{"formula": "hcp Ru(0001) / C2/m CuAl(010) junction", "case": "stacking from bottom to top, 11:1 coincidence cell, strain ≤ 2.7%, close-packed rows rotated by 5° from one crystal to the next", "xc": "r2SCAN meta-GGA", "remark": "an idealized interface; a lower structure may exist", "bottom Ru net Bader charge per unit interface area [e/nm²]": -8.3, "net Bader charge per unit area on the top CuAl [e/nm²]": 8.3}